First-principles data

hydroxylated α-Al2O3(0001) slab bearing 15.3 bridging OH per square nanometer of surface, band of the bend of CH bonded to two C and Hf (the 5th highest in wavenumber of 8 such; 2 modes per cell) at the reacting site after the step O-H* + Hf(MeCp)2Me(OMe) → O-Hf(MeCp)2(OMe)* + CH4, 1.4 nm² cell by rev-vdW-DF2 (remark: such values missed their lab check in r2SCAN+rVV10; the product may have lower forms) => intensity-weighted average harmonic wavenumber 919 cm^-1
GaN (wurtzite), Sc content 41.7% of all cation sites, Sc in alternate (0001) layers only, stress-free, Ga28Sc20N48 cell by r2SCAN+rVV10 => lattice constant a 3.326 Å, cell length c 5.235 Å
gas-phase reaction Sc(OiPr)3 + NH3 → Sc(NH2)(OiPr)2 + iPrOH by r2SCAN-D4//PBE0-D3(BJ) (remark: not checked against measurements) => enthalpy of reaction at 298 K 76.3 kJ mol⁻¹
α-quartz silicon(IV) oxide, (Mg_Si + C_Si) complex, charge -2, atom: O with 1 C at 1.28 Å and 1 Mg at 1.93 Å, 1.3 Å from the defect by HSE06 ΔSCF on r2SCAN geometries (remark: such values missed their lab check) => ΔE_B(O 1s) relative to the perfect crystal -3.18 eV